crystal & space group & system & functional & result \\
\hline
YGaGeO₅ & Pbam, orthorhombic & - & r2SCAN & average volume per atom 10.9 Å^3/atom \\
BiCdO₂Br & Cmcm, orthorhombic & - & r2SCAN+D4 & electron effective mass 0.54 mₑ \\
ZnF2 & Pbcn & - & r2SCAN & lattice thermal conductivity anisotropy ratio κ_max/κ_min at 300 K (BTE, r2SCAN) 1.16; smallest eigenvalue of the κL tensor at 300 K (r2SCAN-BTE) 4.87 W m⁻¹ K⁻¹; r2SCAN average phonon linewidth-to-frequency ratio at 300 K 3.2 %; LTC in the direction of easiest heat flow at 300 K from the phonon Boltzmann equation at the r2SCAN level 5.64 W m⁻¹ K⁻¹; κ-weighted median phonon MFP (r2SCAN, BTE, 300 K) 14.9 nm; average lattice thermal conductivity κL at 300 K without isotope scattering (Boltzmann transport equation, r2SCAN) 5.17 W m⁻¹ K⁻¹ \\
Lu2Ge2O7 & P41212 & - & r2SCAN & E_f -2.82 eV/atom \\
zinc imide & P4/nmm, tetragonal & - & rev-vdW-DF2 & E_f -0.13 eV/atom \\
Mg₃Pd₂Bi & P4/mmm, tetragonal & - & r2SCAN & theoretical band gap 0.00 eV \\
LuAgCd₂Te₄ & I4̄2m, tetragonal & temperature: 300, bands: hse06, carriers: electrons, doping: 19 & derived from HSE06 and from r2SCAN's bands fitted to HSE06's (with spin-orbit coupling) & theoretical Eg (with SOC) 2.09 eV \\
KHgBi & P3m1 & - & r2SCAN+rVV10 & average volume per atom 36.5 Å^3/atom \\